Computed values

PBEsol run on TiTaAlC [P-6m2], neutral Ta on the Al site (Ta(Al)) (next to 6 Al and 6 Ta), 32-atom cell finished: DOS within ~0.4 eV of EF = 0.416 states/eV per atom
PBEsol run on Ba3Zn2Sn2 [C2/m], Al at the Zn position (Al(Zn)), 1 in 8 finished: DOS within ~0.4 eV of EF = 0.693 states/eV per atom
PBEsol run on Mg3Ru3Ga2B [P-62m], neutral Mg-on-Ru antisite, 27-atom cell finished: DOS within ~0.4 eV of EF = 0.396 states/eV per atom
optB88-vdW run on CeNi2Al3 [P6/mmm], K at the Ce position (K(Ce)), 1 in 6 finished: DOS within ~0.4 eV of EF = 1.579 states/eV per atom
LDA run on Ca6Zn5Sn [Immm], neutral C in an interstitial position (C(i)), 24-atom cell finished: DOS within ~0.4 eV of EF = 0.525 states/eV per atom
PBEsol run on Y3IrPtAgIn3 [P3], neutral In self-interstitial (In(i)), 27-atom cell finished: DOS within ~0.4 eV of EF = 0.498 states/eV per atom
HSE06 run on 6H-BaFeO3 [P63/mmc], neutral Ba vacancy (site 2 of 2), 30-atom cell finished: DOS within ~0.4 eV of EF = 0.005 states/eV per atom, total magnetization of the cell = 22 μB, highest spin moment of any atom = 4.064 μB
SCAN+rVV10 run on beta-Nb2C [P-31m] finished: DOS within ~0.4 eV of EF = 0.435 states/eV per atom
PBEsol run on LaAgCuGe2 [I-4m2], neutral La interstitial, 25-atom cell finished: DOS within ~0.4 eV of EF = 0.358 states/eV per atom
WC run on Hf4Zr2TiN7 [R3m], O at the N position (O(N)) (site 4 of 7), 4.76% O finished: DOS within ~0.4 eV of EF = 0.331 states/eV per atom
PBEsol run on LaCu2Ag2Si2 [P2/m] finished: DOS within ~0.4 eV of EF = 0.337 states/eV per atom, mixing energy relative to LaAg4Si2 and LaCu4Si2 in the Cmmm structure = 35.80 meV atom⁻¹
r2SCAN run on TaMn4Ru [F-43m], Cu substituting for Ru, 1 in 4 (remark: doubtful: the average over energy may be far from the value at the Fermi level itself, and can even change the other way) finished: DOS within ~0.4 eV of EF = 1.160 states/eV per atom
rMS-RPBEl run on Ta7Mo [C2/m], Nb at the Ta position (Nb(Ta)) (next to 8 Ta), 1 in 28 finished: DOS within ~0.4 eV of EF = 1.186 states/eV per atom
LDA run on rock-salt TiC [Fm-3m], Cr substituting for Ti, 6.25% Cr finished: DOS within ~0.4 eV of EF = 0.289 states/eV per atom
HSE06 run on YScIr [P31m], La at the Y position (La(Y)), 1 in 9 finished: DOS within ~0.4 eV of EF = 0.800 states/eV per atom
r2SCAN run on Dy4Ir7Ge6 [Im-3m] finished: DOS within ~0.4 eV of EF = 0.790 states/eV per atom, spin polarization near the Fermi level = -57.08 %, highest spin moment of any atom = 4.773 μB